Crystal & Symmetry & Case & Method & Remark & Result \\
\hline
LaF$_{3}$ (0001) & - & ligand transfer F* + Al(CH3)3 → CH3* + AlF(CH3)2, which hands CH3 to a top La atom (originally bonded to 9 F), A = 1.33 nm² per surface cell & transition-state theory on HSE06-D3(BJ)//r2SCAN+rVV10 & r2SCAN+rVV10 missed its lab check on barriers; a higher saddle may lie on the way; a lower path may exist; the products lie above the transition state & log10(rate/s⁻¹) per free site, from the gas at 1 Torr and 350 °C -1.9; common logarithm of the elementary-step rate constant in s⁻¹ at 150 °C, referenced to the adsorbed state -7.3; common logarithm of the elementary-step rate constant in s⁻¹ at 250 °C, referenced to the adsorbed state -3.6; common logarithm of the elementary-step rate constant in s⁻¹ at 350 °C, referenced to the adsorbed state -1.1 \\
bare W(110) & - & HfCl4 adsorbed on a full inhibitor layer of p-toluidine (bound by toluidine → C7H8N* + ½ H2; 2.0 per nm²), less one molecule per cell,, 1.48 nm² cell & r2SCAN+rVV10 & - & d(Hf_ads–W_surf), shortest 2.82 Å; Hf height of the precursor above the pristine layer's top heavy atom 0.0 Å; total Bader charge of the adsorbed molecule -1.05 e \\
gaseous Fe(hfac)2 & - & hfac: hexafluoroacetylacetonato & ωB97M(2)//PBE0-D3(BJ) & - & triplet energy relative to the quintet 32.1 kJ/mol \\
the reaction Ti(CH3CH(CH3)O)4* → Ti(CH3CH(CH3)O)3(CH3C(CH3)O)* + H* on N/Ti-terminated TiN(100) & - & - & RPBE//rev-vdW-DF2 & the barrier may be too low, as DFT didn't follow the whole path & transition-state energy relative to the adsorbed reactant 1.76 eV; transition-state energy referenced to the vapour-phase reactant 1.43 eV \\
SiI$_{3}$N(C(CH$_{3}$)(NCH$_{3}$))(CH$_{3}$) fragment on the NiSi$_{2}$(111) surface terminated by Si & - & - & rev-vdW-DF2 & a lower, chelated state may have been missed & change in zero-point vibrational energy (ZPVE) upon adsorption 0.03 eV; adsorbate net charge from Bader charge analysis -0.19 e; ΔΦ upon adsorption (1 adsorbate per 1.54 nm²) -0.87 eV; highest adsorbate normal-mode frequency (harmonic approximation) 3050 cm-1 \\
stack of α-In2Se3-type Ga2Se3 (fourfold side down), α-In2Se3-type Ga2Se3 (fourfold side up) and α-In2Se3-type Ga2Se3 (fourfold side down) (bottom to top) in AbBcA BaCcB CaAbC stacking & - & stacking listed bottom to top, anions in uppercase & r2SCAN+rVV10 & not checked against measurements & valence band maximum at 0.32 of the way from Γ to M relative to the upper vacuum level -6.340 eV; projected weight of the highest-energy valence band state on layer 1 from the bottom 71 %; projected weight of the highest-energy valence band state on layer 2 from the bottom 28 %; projected weight of the highest-energy valence band state on layer 3 from the bottom 0.00 %; conduction band edge at Γ with respect to the vacuum level above the slab -5.147 eV; contribution of layer 1 from the bottom to the conduction band minimum 15 % \\
α-cristobalite SiO$_{2}$(101) with 4.9 Q3 silanols per nm² & - & etch step (*O)3SiF + CH2F2(g) → (*O)2SiF2 + *OCH2F (CH2F2 breaking the Si-O back bond), A = 1.63 nm² per surface cell & transition-state theory on rev-vdW-DF2//r2SCAN+rVV10 & r2SCAN+rVV10 missed its lab check on barriers & log10(rate/s⁻¹) per free site, from the gas at 1 Torr and 25 °C -36.6; log10(rate/s⁻¹) per free site, from the gas at 1 Torr and 250 °C -20.3; log10(rate/s⁻¹) per free site, from the gas at 1 Torr and 600 °C -11.3; common logarithm of the elementary-step rate constant in s⁻¹ at 25 °C, referenced to the adsorbed state -31.2; common logarithm of the elementary-step rate constant in s⁻¹ at 250 °C, referenced to the adsorbed state -12.8; common logarithm of the elementary-step rate constant in s⁻¹ at 600 °C, referenced to the adsorbed state -3.0 \\
gas-phase reaction AlH3 + NH3 → AlH2(NH2) + H2 & - & - & CCSD(T)//PBE0-D3(BJ) & not checked against measurements; the barrier from the reactants' complex may be much higher & Δ‡H (one step, 298 K, from separated reactants) 6.0 kJ/mol \\
the gas-phase dissociation Mn(CO)3 → Mn(CO)2 + CO & - & - & CCSD(T)//ωB97X-D3(BJ) & not checked against measurements; spin-contaminated & bond cleavage energy at 0 K 0.96 eV \\
4H-SiC & P63mc & Mn on Si's site, on the hexagonal site of Si, net spin 4 μB at charge -1 and 5 μB at charge -2 & HISS + one-dimensional multiphonon theory with HSE06 coupling & such values missed their lab check badly, and real capture can be far faster & direct multiphonon electron capture cross-section at 300 K, charge state -1 2.4e-21 cm² \\
β-Ga2O3 & C2/m & interstitial O, charge +1, spin 1/2, about C1 symmetry, nucleus: Ga with 6 O at 1.90 to 2.03 Å, 2.0 Å from the atom with the most spin & DFT-HSE06 & the isotropic part lacks core polarization & principal value of A(⁶⁹Ga) closest to zero -15.4 MHz; intermediate-magnitude principal value of the ⁶⁹Ga hyperfine tensor -22.0 MHz; principal value of A(⁶⁹Ga) with the greatest magnitude -22.5 MHz \\
aqueous conversion of [Ce(C2H3O2)(H2O)7]²⁺ (tricapped trigonal prismatic, doublet, ligand bound by 2 carboxyl O) to [Ce(C2H3O2)(H2O)7]²⁺ (dodecahedral, doublet, ligand bound by 1 carboxyl O) & - & ligand, in any protonation state: acetate & LC-ωPBE-D3(BJ)/SMD//B3LYP-D4 with no outer waters & not checked against measurements & standard ΔG at 25 °C 0.1 kJ/mol \\
gaseous ScCl2(NHMe) & - & name: dichloro(methylamido)scandium & binary-encounter-Bethe (BEB) theory on Hartree-Fock orbitals with an ωB97M-V threshold & not checked against measurements; Hartree-Fock's electronic state may differ from DFT's & electron-impact total ionization cross section (TICS) at 10 eV 0.0759 Å²; electron-impact total ionization cross section (TICS) at 12 eV 0.352 Å²; electron-impact total ionization cross section (TICS) at 15 eV 2.05 Å²; electron-impact total ionization cross section (TICS) at 20 eV 5.54 Å²; electron-impact total ionization cross section (TICS) at 30 eV 10.1 Å²; electron-impact total ionization cross section (TICS) at 50 eV 13.8 Å² \\
unsupported 12-cation-layer slab model of the (10-10) surface of α-Al$_{2}$O$_{3}$ (corundum, R-3c) & - & top and bottom surfaces each with 6 H$_{2}$O added per 62 Å², Miller indices of the 4.8 × 4.8 × 13.0 Å cell & r2SCAN on r2SCAN+rVV10 geometries & the same calculation in r2SCAN+rVV10 missed its lab check & γ$_{surf}$ (mean of both faces, relative to the crystal and free H2O at 0 K) -0.33 J/m^2; reaction energy per H$_{2}$O taken up by the bare film (negative if exothermic) -1.747 eV \\
Mg and Si co-doped wurtzite Al$_{0.75}$Sc$_{0.25}$N (8.33% and 8.33% of cation sites, respectively) & - & no applied stress, one SQS realization with cell contents Al$_{28}$Sc$_{12}$Si$_{4}$Mg$_{4}$N$_{48}$ & r2SCAN+rVV10 & - & mean net Bader charge of Al 2.49 e; mean net Bader charge of Si 3.14 e; mean net Bader charge of Sc 1.88 e; mean net Bader charge of Mg 1.70 e; mean net Bader charge of N -2.33 e \\
monoclinic HfO$_{2}$ & P2$_{1}$/c & Te on the O site, 4-fold Hf-coordinated O site, mean distance 2.20 Å, total magnetic moment 0 μB for q = +4 and 1 μB for q = +3 & HSE06 + one-dimensional multiphonon theory & it has rearranged away from the named sites; one charge is never the lowest (negative U); an unsure charge correction; from an extrapolated curve; other routes probably dominate; such values missed their lab check badly, and real capture can be far faster & direct multiphonon electron capture cross-section at 300 K, charge state +4 3.2e-18 cm²; direct multiphonon electron capture cross-section at 150 K, charge state +4 1.2e-18 cm²; direct multiphonon electron capture cross-section at 450 K, charge state +4 1.2e-17 cm²; direct multiphonon rate coefficient for electron capture at T = 300 K into the defect with initial charge q = +4 3e-11 cm³/s; activation energy of the electron capture cross-section near 300 K, charge state +4 0.07 eV \\
the reaction CFO* → CO* + F* on Rh(111) & - & - & RPBE//rev-vdW-DF2 & not checked against measurements & energy of reaction with all species adsorbed separately -0.71 eV \\
Be and Ti co-doped wurtzite GaN (16.7% and 16.7% of cation sites, respectively) & - & no applied stress, one SQS realization with cell contents Ga$_{32}$Be$_{8}$Ti$_{8}$N$_{48}$ & r2SCAN+rVV10 & - & effective coordination number around N 3.9; mean bond length around N 1.911 Å \\
gallium nitride (GaN) & - & F on the N site, charge-neutral defect, F relaxed from the lattice site to an interstitial-like position next to a vacancy & DFT-HSE06 & rough, as an atom is too loosely held to be harmonic & F–Ga stretching force constant for the nearest Ga among the neighbors of F and of its initial site 6.2 eV/Å²; longitudinal force constant between F and the 2nd nearest of the Ga atoms neighboring it or its starting site 3.6 eV/Å²; F–Ga stretching force constant for the 3rd nearest Ga among the neighbors of F and of its initial site 1.4 eV/Å²; F–N stretching force constant for the nearest N among the neighbors of F and of its initial site 4.2 eV/Å²; longitudinal force constant between F and the 2nd nearest of the N atoms neighboring it or its starting site 3.8 eV/Å²; stretching constant k(F–Ga) for the 4th nearest Ga among atoms neighboring F or its starting site 1.1 eV/Å² \\
bare Ru(0001) & - & reaction Ru(tmm)(CO)3 → Ru(tmm)(CO)2* + CO* (Ru(tmm)(CO)3 = tricarbonyl(trimethylenemethane)ruthenium) at a full inhibitor layer of aniline (bound by aniline → C6H6N* + ½ H2; 1.9 per nm²), less one molecule per cell,, 1.57 nm² cell, gas at 10 Pa & transition-state theory on rev-vdW-DF2//r2SCAN+rVV10 & not checked against measurements; the product can fall back, so it assumes a further step that takes 1 s; with estimated vibrations & log10 of the net rate per site in s⁻¹ at 150 °C, ignoring competing reactions 2.2; log10 of the net rate per site in s⁻¹ at 250 °C, ignoring competing reactions 1.8; log10 of the net rate per site in s⁻¹ at 350 °C, ignoring competing reactions 1.5 \\
regular Hf-O bond near the a-HfO$_{2}$/a-In$_{2}$O$_{3}$ interface & - & 2.0 Å into the amorphous HfO2 from interface 1, total charge 0, reaction: among the atoms of Hf-O + HF, a step that breaks O-H and forms O-H & r2SCAN + transition-state theory with a kT/h prefactor & one path at one site in one model; a more direct path may be much lower; not checked against measurements & order of magnitude, log10(k/s⁻¹), of the forward rate with zero-point vibrational energy correction at 125 °C 4.2; order of magnitude, log10(k/s⁻¹), of the forward rate with zero-point vibrational energy correction at 400 °C 8.0; zero-point-corrected log10 of the reverse reaction rate in s⁻¹ at 125 °C 10.5; zero-point-corrected log10 of the reverse reaction rate in s⁻¹ at 400 °C 11.7 \\
Ge(110) surface covered with adsorbed hydrogen & - & reaction SiH2Cl2(g) + H* → SiH2Cl* + HCl(g) (exchange with a surface group; the two bonds swap partners) at a surface Ge atom, lateral cell area of 1.36 nm² & transition-state theory on ωB97M-V//r2SCAN+rVV10 & not checked against measurements & log10(rate/s⁻¹) per free site from the gas at 1 Torr, 300 °C -17.2; log10(rate/s⁻¹) per free site from the gas at 1 Torr, 400 °C -14.3; log10(rate/s⁻¹) per free site from the gas at 1 Torr, 500 °C -12.1; log k (base 10, s⁻¹) referenced to the adsorbed state, T = 300 °C -8.8; log k (base 10, s⁻¹) referenced to the adsorbed state, T = 400 °C -5.6; log k (base 10, s⁻¹) referenced to the adsorbed state, T = 500 °C -3.3 \\
HF$_{2}$⁻-mediated Si–O bond breaking with NH$_{4}$⁺ participation in the SiO$_{2}$ model compound Si(OH)$_{2}$F-OSi(OH)$_{3}$ in water & - & 3 more waters included explicitly, 1 mol dm⁻³ etchant with its components already associated, proceeds associatively, not by the lowest path found & ωB97M-V/C-PCM//B3LYP-D4 & this method missed its lab check & ΔG‡(25 °C, largest rise from reactants or any earlier minimum) 51.0 kJ/mol \\
aqueous oxidation of the Si-H bond of Si(OSiH3)3-H (a cluster model of silicon's native oxide) by H2O2 with HF & - & +3 explicit H2O, [preassociated etchant] = 1 M, stepwise oxidation & PBE0-D3(BJ)/SMD//B3LYP-D4 & this method missed its lab check; in ωB97M-V/SMD it lies below a neighboring minimum, so is no barrier from that side & Gibbs free energy of the first transition state (Si-O bond formation and H transfer) relative to the separated reactants at 25 °C 75.5 kJ/mol \\